First-principles data

According to r²SCAN, an AlCu₇(11-20) slab (R-3m, #166) (t_film = 5.2 Å) has an avg. NN distance rNN of 2.440 Å, a slab thickness between the outermost nuclei of 4.214 Å and a shortest interatomic contact of 2.428 Å.

At the PET-OMAD-S (machine-learned potential) level, a Hf₂N₆ScZr₃(010) slab (C2/m, #12) (t_film = 4.8 Å) shows a surface energy γ of 3.21 J/m².

At the r²SCAN level, vanadium replacing titanium (13-fold site) in CoRh₃Ti₄ (P4/mmm, #123) (1-in-16 replacement) shows a cell length a of 2.965 Å, a lattice constant c of 13.03 Å, a mean dopant–neighbour distance over the 13 closest atoms of 2.751 Å and a change in cell volume per atom of -0.417 %.

At the r²SCAN level, Re substituting for Sn in NiAs-type SnCu (P63/mmc) (1 in 16) shows a cell length a of 4.118 Å, a lattice constant c of 4.986 Å, a mean dopant–neighbour distance over the 6 closest atoms of 2.602 Å and a change in cell volume per atom of -1.788 %.